crystal  space group  method  mixing energy relative to GaSe and InSe in the C2/m structure [meV per atom]
In₂GaSe₃  C2/m  vdW-DF2  5.458